First-principles data

## Ag4OSe (P4mm)
SCAN+rVV10 results
me*: 0.18 m_0

## B₂NP (Pmc2₁, No. 26)
PBEsol results
me*: 0.37 m_0

## Cs5CuSbAs (R3m)
r2SCAN results
me*: 0.47 m_0

## ZnAl2HfO6 (R3)
r2SCAN results
me*: 0.47 m_0

## RbLiPtF₆ (P312, No. 149)
SOGGA results
remark: doubtful
me*: 6.68 m_0

## ordered Cd₀.₄Hg₀.₆S₀.₂Se₀.₈ (R3m, No. 160)
TASK results
me*: 0.05 m_0

## Mg2SnGe2O8 (C2/m)
r2SCAN results
me*: 0.33 m_0

## ordered AlP₀.₇₅As₀.₂₅ (R3m, No. 160)
PBEsol results
me*: 0.32 m_0